Relaxed structures from a DFT study of P substituting for Si at the coincidence interface of Pnma NiSi(010) with Ta-terminated WC-type TaN(0001)

They can include metastable forms and reference structures, such as a clean host or a free molecule. Learned potentials proposed many of the starting structures, and made any amorphous part.

A slab (N57Ni72PSi71Ta76), relaxed in r2SCAN with the first 58 atoms held:
277
Lattice="5.1101 5.5699 0 -15.3303 11.1397 0 0 0 34.4" pbc="T T F"
N -0.074 0.085 13.691
N -1.903 2.437 13.698
N 1.021 2.714 13.693
N -3.801 4.75 13.738
N -0.84 5.051 13.725
N 2.139 5.364 13.677
N 0.242 7.666 13.691
N -10.554 9.184 13.733
N -7.588 9.476 13.725
N -4.634 9.766 13.745
N -12.416 11.509 13.699
N -9.488 11.824 13.68
N -6.497 12.125 13.7
N -11.359 14.149 13.678
N -8.415 14.457 13.674
N -8.675 6.841 13.757
N -5.695 7.109 13.754
N -2.747 7.384 13.77
N -1.7 10.045 13.775
Ta 0.819 4.392 15.137
Ta 1.862 7.042 15.098
Ta -7.904 11.197 15.1
Ta -12.706 13.131 15.128
Ta -9.766 13.466 15.105
Ta -6.839 13.784 15.136
Ta -0.34 1.745 15.156
Ta -2.147 4.115 15.248
Ta 3.726 4.629 15.182
Ta -7.13 6.185 15.24
Ta -4.139 6.348 15.224
Ta -1.116 6.737 15.195
Ta -8.928 8.512 15.241
Ta -5.986 8.781 15.188
Ta -3.072 9.076 15.245
Ta -0.087 9.301 15.15
Ta -13.846 10.562 15.159
Ta -10.824 10.837 15.226
Ta -4.951 11.445 15.183
Si 2.403 5.701 17.246
Ni -6.505 12.171 17.19
Ni 1.123 1.718 17.268
Si -0.159 3.743 17.339
Ni 0.737 7.537 17.307
Si -10.601 8.76 17.346
Si -7.922 10.109 17.319
Si -12.514 11.301 17.301
Si -9.82 14.911 17.269
Ni -1.857 2.303 17.388
Si -2.525 5.937 17.367
Si -5.017 9.732 17.426
Si -2.6 10.581 17.409
Ni -8.991 12.522 17.361
Ni -11.563 13.456 17.361
Si -5.064 4.278 17.529
Ni -9.11 6.964 17.486
Ni -4.237 7.472 17.526
Ni -6.747 7.99 17.485
Ni -1.676 8.162 17.463
Ta -0.317 1.745 6.504
Ta -5.16 3.797 6.535
Ta -2.203 4.093 6.522
Ta 0.757 4.385 6.508
Ta 3.72 4.674 6.5
Ta -7.036 6.136 6.544
Ta -4.082 6.434 6.542
Ta -1.127 6.73 6.529
Ta 1.832 7.024 6.513
Ta -8.913 8.476 6.529
Ta -5.958 8.771 6.54
Ta -3.004 9.069 6.544
Ta -13.758 10.533 6.501
Ta -10.796 10.822 6.509
Ta -7.837 11.114 6.519
Ta -4.88 11.408 6.534
Ta -12.684 13.173 6.5
Ta -9.722 13.462 6.502
Ta -6.761 13.753 6.514
N -0.048 0.083 7.969
N -1.935 2.432 7.981
N 1.026 2.723 7.971
N -3.819 4.775 8.005
N -0.861 5.069 7.99
N 2.1 5.362 7.974
N -8.652 6.82 8.007
N -5.698 7.114 8.014
N -2.743 7.412 8.011
N 0.214 7.707 7.996
N -10.532 9.165 7.986
N -7.575 9.456 7.999
N -4.619 9.752 8.011
N -1.666 10.049 8.014
N -12.418 11.513 7.971
N -9.458 11.803 7.977
N -6.498 12.096 7.99
N -11.344 14.153 7.967
N -8.382 14.444 7.972
Ta -0.329 1.746 9.38
Ta -5.173 3.797 9.415
Ta -2.214 4.091 9.402
Ta 0.746 4.385 9.385
Ta 3.705 4.677 9.376
Ta -7.054 6.139 9.427
Ta -4.097 6.434 9.424
Ta -1.139 6.729 9.409
Ta 1.821 7.023 9.388
Ta -8.934 8.484 9.41
Ta -5.976 8.777 9.42
Ta -3.021 9.071 9.427
Ta -13.776 10.539 9.378
Ta -10.817 10.83 9.387
Ta -7.858 11.123 9.395
Ta -4.899 11.416 9.414
Ta -12.701 13.177 9.376
Ta -9.742 13.469 9.376
Ta -6.782 13.762 9.39
N -0.055 0.083 10.825
N -1.933 2.433 10.835
N 1.021 2.723 10.825
N 2.099 5.359 10.825
N -10.543 9.173 10.845
N -12.426 11.514 10.828
N -9.472 11.806 10.831
N -6.507 12.104 10.843
N -11.352 14.155 10.82
N -8.392 14.45 10.824
N -3.821 4.771 10.867
N -0.863 5.066 10.851
N -8.66 6.827 10.871
N -5.705 7.114 10.878
N -2.748 7.409 10.877
N 0.211 7.704 10.851
N -7.586 9.46 10.856
N -4.627 9.754 10.873
N -1.673 10.047 10.881
Ta -0.326 1.747 12.269
Ta -5.168 3.787 12.303
Ta -2.205 4.087 12.304
Ta 0.755 4.381 12.273
Ta 3.706 4.676 12.267
Ta -7.055 6.138 12.331
Ta -4.093 6.426 12.326
Ta -1.135 6.72 12.303
Ta 1.833 7.02 12.264
Ta -8.935 8.492 12.311
Ta -5.978 8.777 12.313
Ta -3.019 9.066 12.332
Ta -13.778 10.54 12.27
Ta -10.822 10.831 12.289
Ta -7.861 11.127 12.272
Ta -4.901 11.421 12.305
Ta -12.703 13.177 12.261
Ta -9.748 13.473 12.254
Ta -6.784 13.772 12.279
Si -0.547 1.055 18.806
Ni 3.728 4.475 18.803
Si 2.02 2.975 18.876
Ni -14.128 10.658 18.907
Si -7.923 13.857 18.858
Si -3.3 3.027 19.015
Ni -1.588 4.533 19.008
Ni 0.965 5.11 18.955
Si -0.669 6.733 18.995
Ni -11.553 10.014 19.027
Si -10.635 12.147 18.974
Ni -4.058 5.278 19.216
Si -5.769 6.774 19.165
Si -8.231 8.349 19.189
Si -3.16 8.528 19.224
Ni -6.532 10 19.182
Si -5.615 12.186 19.239
Ni -1.456 10.081 19.288
Ni -8.998 10.611 19.26
Ni -3.972 10.686 19.327
Ni 1.032 1.657 20.545
Ni -1.578 2.326 20.524
Si 2.676 5.702 20.509
Ni -11.699 13.508 20.532
Si -10.003 15.003 20.546
Si 0.104 3.829 20.602
Si -12.577 11.318 20.604
Ni 0.979 7.246 20.683
Ni -9.124 12.822 20.675
Si -2.412 5.775 20.782
Ni -1.548 7.941 20.828
Si -10.059 9.376 20.771
Si -7.45 11.272 20.841
Ni -6.624 13.47 20.814
Si -4.97 3.886 20.852
Si -7.486 5.744 20.945
Ni -9.188 7.215 20.933
Ni -4.113 7.263 20.902
Si -4.989 9.44 20.925
Ni -6.649 7.918 20.951
Si -0.586 1.067 22.19
Si 2 2.922 22.202
Ni 3.67 4.453 22.186
Si -3.119 2.923 22.327
Ni -1.438 4.438 22.337
Ni 1.107 5.108 22.261
Ni -11.67 10.061 22.345
Ni -14.21 10.73 22.251
Si -10.794 12.259 22.271
Si -8.257 14.136 22.339
Si -0.566 6.631 22.413
Ni -9.119 10.726 22.374
Ni -3.992 5.127 22.503
Si -5.703 12.198 22.526
Si -5.679 6.643 22.603
Si -8.238 8.537 22.562
Si -3.117 8.514 22.551
Ni -6.552 10.027 22.599
Ni -1.433 10.024 22.586
Ni -4 10.691 22.603
Ni 1.035 1.673 23.897
Ni -1.499 2.307 23.894
Si 0.185 3.821 23.943
Si 2.706 5.632 23.919
Ni -11.778 13.527 23.916
Si -10.104 15.07 23.925
Ni 1.072 7.191 24.005
Si -12.578 11.342 23.988
Ni -9.237 12.885 23.976
Si -2.353 5.706 24.095
Si -10.135 9.498 24.055
Ni -6.69 13.55 24.077
Si -4.895 3.842 24.201
Ni -4.038 7.22 24.217
Ni -9.227 7.252 24.17
Ni -1.464 7.893 24.157
Si -7.6 11.35 24.151
Si -7.514 5.704 24.308
Ni -6.641 7.894 24.289
Si -4.971 9.421 24.287
Si -0.64 0.996 25.487
Ni -14.195 10.763 25.536
Si -2.933 2.836 25.614
Ni -1.322 4.435 25.623
Ni 3.623 4.395 25.598
Ni 1.16 4.993 25.61
Si -8.379 8.669 25.745
Ni -9.206 10.758 25.706
Si -10.722 12.479 25.674
Si -8.304 14.209 25.652
Si 1.94 2.753 25.77
Si -0.409 6.577 25.779
Si -3.038 8.563 25.798
Ni -6.652 10.102 25.829
Ni -11.697 10.203 25.785
Si -5.791 12.271 25.769
Ni -3.889 5.033 25.902
Si -5.615 6.544 25.918
Ni -4.071 10.761 25.907
Ni -1.31 9.991 25.952
Ni -6.78 7.959 27.148
Ni 1.42 7.02 27.229
Ni 0.711 1.364 27.285
Ni -3.979 7.245 27.294
Ni -9.371 7.51 27.318
Ni -1.387 7.801 27.338
Si -12.54 11.68 27.338
Ni -6.844 13.614 27.289
Si 0.051 3.613 27.404
Si -2.243 5.773 27.444
Ni -11.589 13.805 27.355
Si -4.713 3.524 27.491
Si -7.927 11.579 27.479
Si -10.337 15.868 27.51
Si 2.312 4.782 27.629
Si -7.661 6.01 27.561
Si -5.097 9.254 27.581
P -10.305 9.497 27.568
Ni -2.4 3.579 27.72
Si -1.504 1.458 27.842
Ni -10.239 11.673 27.791
Ni -2.964 9.503 27.889
Ni -5.794 11.301 27.858
Si -9.216 13.727 27.89

A slab (N57Ni72PSi71Ta76), relaxed in r2SCAN with the first 58 atoms held:
277
Lattice="5.1101 5.5699 0 -15.3303 11.1397 0 0 0 34.4" pbc="T T F"
N -0.074 0.085 13.691
N -1.903 2.437 13.698
N 1.021 2.714 13.693
N -3.801 4.75 13.738
N -0.84 5.051 13.725
N 2.139 5.364 13.677
N 0.242 7.666 13.691
N -10.554 9.184 13.733
N -7.588 9.476 13.725
N -4.634 9.766 13.745
N -12.416 11.509 13.699
N -9.488 11.824 13.68
N -6.497 12.125 13.7
N -11.359 14.149 13.678
N -8.415 14.457 13.674
N -8.675 6.841 13.757
N -5.695 7.109 13.754
N -2.747 7.384 13.77
N -1.7 10.045 13.775
Ta 0.819 4.392 15.137
Ta 1.862 7.042 15.098
Ta -7.904 11.197 15.1
Ta -12.706 13.131 15.128
Ta -9.766 13.466 15.105
Ta -6.839 13.784 15.136
Ta -0.34 1.745 15.156
Ta -2.147 4.115 15.248
Ta 3.726 4.629 15.182
Ta -7.13 6.185 15.24
Ta -4.139 6.348 15.224
Ta -1.116 6.737 15.195
Ta -8.928 8.512 15.241
Ta -5.986 8.781 15.188
Ta -3.072 9.076 15.245
Ta -0.087 9.301 15.15
Ta -13.846 10.562 15.159
Ta -10.824 10.837 15.226
Ta -4.951 11.445 15.183
Si 2.403 5.701 17.246
Ni -6.505 12.171 17.19
Ni 1.123 1.718 17.268
Si -0.159 3.743 17.339
Ni 0.737 7.537 17.307
Si -10.601 8.76 17.346
Si -7.922 10.109 17.319
Si -12.514 11.301 17.301
Si -9.82 14.911 17.269
Ni -1.857 2.303 17.388
Si -2.525 5.937 17.367
Si -5.017 9.732 17.426
Si -2.6 10.581 17.409
Ni -8.991 12.522 17.361
Ni -11.563 13.456 17.361
Si -5.064 4.278 17.529
Ni -9.11 6.964 17.486
Ni -4.237 7.472 17.526
Ni -6.747 7.99 17.485
Ni -1.676 8.162 17.463
Ta -0.317 1.745 6.504
Ta -5.16 3.797 6.535
Ta -2.203 4.093 6.522
Ta 0.757 4.385 6.508
Ta 3.72 4.674 6.5
Ta -7.036 6.135 6.544
Ta -4.082 6.434 6.542
Ta -1.127 6.73 6.529
Ta 1.832 7.024 6.513
Ta -8.913 8.476 6.529
Ta -5.958 8.771 6.54
Ta -3.004 9.069 6.544
Ta -13.758 10.533 6.501
Ta -10.796 10.822 6.509
Ta -7.837 11.113 6.519
Ta -4.88 11.408 6.535
Ta -12.685 13.173 6.5
Ta -9.722 13.462 6.502
Ta -6.761 13.753 6.514
N -0.048 0.083 7.969
N -1.935 2.432 7.981
N 1.026 2.723 7.971
N -3.819 4.775 8.005
N -0.861 5.069 7.99
N 2.1 5.362 7.974
N -8.652 6.82 8.007
N -5.698 7.114 8.014
N -2.743 7.412 8.011
N 0.214 7.707 7.996
N -10.532 9.165 7.986
N -7.575 9.456 7.999
N -4.619 9.752 8.011
N -1.666 10.049 8.014
N -12.418 11.513 7.971
N -9.458 11.803 7.977
N -6.498 12.096 7.99
N -11.344 14.153 7.967
N -8.382 14.444 7.972
Ta -0.329 1.746 9.38
Ta -5.173 3.797 9.415
Ta -2.214 4.091 9.402
Ta 0.746 4.385 9.385
Ta 3.705 4.677 9.376
Ta -7.054 6.139 9.427
Ta -4.097 6.434 9.424
Ta -1.139 6.729 9.409
Ta 1.821 7.023 9.388
Ta -8.934 8.484 9.41
Ta -5.976 8.777 9.421
Ta -3.021 9.071 9.427
Ta -13.776 10.539 9.378
Ta -10.817 10.83 9.388
Ta -7.858 11.123 9.395
Ta -4.899 11.416 9.414
Ta -12.701 13.177 9.376
Ta -9.742 13.469 9.376
Ta -6.782 13.762 9.39
N -0.055 0.083 10.825
N -1.933 2.433 10.835
N 1.022 2.723 10.825
N 2.099 5.359 10.825
N -10.544 9.173 10.845
N -12.426 11.514 10.828
N -9.472 11.806 10.831
N -6.507 12.104 10.843
N -11.352 14.155 10.82
N -8.393 14.45 10.824
N -3.821 4.771 10.867
N -0.863 5.066 10.851
N -8.66 6.827 10.871
N -5.705 7.114 10.878
N -2.748 7.409 10.877
N 0.211 7.704 10.851
N -7.586 9.46 10.856
N -4.627 9.754 10.873
N -1.673 10.047 10.881
Ta -0.326 1.746 12.269
Ta -5.168 3.787 12.303
Ta -2.205 4.087 12.304
Ta 0.755 4.381 12.273
Ta 3.706 4.676 12.267
Ta -7.055 6.138 12.331
Ta -4.094 6.426 12.326
Ta -1.135 6.72 12.303
Ta 1.833 7.02 12.264
Ta -8.935 8.492 12.311
Ta -5.978 8.777 12.313
Ta -3.019 9.065 12.332
Ta -13.778 10.54 12.27
Ta -10.822 10.831 12.289
Ta -7.861 11.127 12.272
Ta -4.901 11.421 12.306
Ta -12.703 13.176 12.261
Ta -9.748 13.473 12.254
Ta -6.784 13.772 12.279
Si -0.549 1.05 18.798
Ni 3.73 4.471 18.806
Si 2.02 2.979 18.87
Ni -14.126 10.655 18.907
Si -7.912 13.854 18.85
Si -3.304 3.033 19.01
Ni -1.59 4.535 19.007
Ni 0.961 5.112 18.951
Si -0.673 6.736 18.994
Ni -11.55 10.012 19.031
Si -10.635 12.141 18.969
Ni -4.058 5.283 19.213
Si -5.767 6.78 19.167
Si -8.228 8.35 19.192
Si -3.161 8.53 19.224
Ni -6.529 10.001 19.186
Si -5.612 12.189 19.241
Ni -1.456 10.085 19.288
Ni -8.996 10.609 19.259
Ni -3.969 10.69 19.328
Ni 1.028 1.652 20.527
Ni -1.584 2.327 20.512
Si 2.67 5.705 20.499
Ni -11.698 13.501 20.527
Si -9.999 14.989 20.539
Si 0.099 3.825 20.591
Si -12.578 11.313 20.603
Ni 0.975 7.25 20.675
Ni -9.119 12.816 20.66
Si -2.415 5.781 20.78
Ni -1.548 7.946 20.828
Si -10.051 9.38 20.779
Si -7.446 11.273 20.846
Ni -6.621 13.47 20.816
Si -4.969 3.892 20.853
Si -7.482 5.747 20.948
Ni -9.183 7.22 20.941
Ni -4.111 7.269 20.908
Si -4.981 9.448 20.931
Ni -6.641 7.923 20.956
Si -0.597 1.062 22.172
Si 1.985 2.924 22.178
Ni 3.662 4.447 22.17
Ni 1.104 5.111 22.244
Ni -14.222 10.719 22.236
Si -3.122 2.924 22.322
Ni -1.442 4.44 22.327
Ni -11.673 10.046 22.336
Si -10.777 12.258 22.267
Si -0.566 6.634 22.411
Ni -9.111 10.731 22.395
Si -8.262 14.107 22.351
Ni -3.988 5.128 22.511
Si -5.696 12.216 22.539
Si -5.672 6.647 22.611
Si -8.223 8.54 22.567
Si -3.109 8.516 22.558
Ni -6.544 10.038 22.603
Ni -1.427 10.027 22.587
Ni -3.993 10.698 22.612
Ni 1.011 1.668 23.865
Ni -1.504 2.304 23.88
Si 0.18 3.822 23.921
Si 2.708 5.638 23.902
Si -12.597 11.357 23.924
Ni -11.798 13.524 23.879
Si -10.117 15.043 23.896
Ni 1.073 7.192 24.002
Ni -9.248 12.895 24.047
Si -2.345 5.702 24.101
Si -10.124 9.486 24.056
Ni -6.694 13.556 24.102
Si -4.892 3.843 24.208
Ni -4.027 7.219 24.228
Ni -9.206 7.263 24.177
Ni -1.455 7.888 24.164
Si -7.575 11.38 24.152
Si -7.493 5.709 24.313
Ni -6.631 7.901 24.296
Si -4.955 9.421 24.289
Ni -14.211 10.747 25.448
Si -0.627 1.001 25.496
Si -2.914 2.819 25.614
Ni -1.305 4.425 25.618
Ni 3.619 4.389 25.565
Ni 1.169 4.989 25.588
Si -10.842 12.406 25.642
Si 1.894 2.748 25.71
Ni -11.73 10.162 25.663
Ni -9.216 10.81 25.673
Si -8.33 14.204 25.736
Si -0.392 6.574 25.791
Si -3.026 8.571 25.805
Si -8.375 8.705 25.763
Ni -6.635 10.121 25.813
Si -5.744 12.296 25.783
Ni -3.882 5.024 25.911
Si -5.612 6.547 25.93
Ni -4.046 10.764 25.896
Ni -1.294 9.993 25.966
Ni 1.472 6.99 27.236
Ni -6.777 7.975 27.157
Ni 0.821 1.289 27.299
Ni -3.968 7.244 27.292
Ni -9.353 7.55 27.349
Ni -1.384 7.799 27.339
Ni -6.762 13.627 27.309
Ni -11.816 13.775 27.309
Si 0.078 3.573 27.411
Si -2.233 5.763 27.438
Si -12.387 11.523 27.423
Si -10.215 15.679 27.379
Si -4.684 3.489 27.486
Si -10.256 9.673 27.522
Si -7.889 11.516 27.486
Si 2.312 4.738 27.603
Si -7.672 6.03 27.586
Si -5.076 9.257 27.561
Ni -2.362 3.556 27.71
Si -1.427 1.439 27.815
Ni -10.096 11.929 27.809
Ni -2.949 9.514 27.898
Ni -5.753 11.31 27.853
P -8.94 13.837 28.02
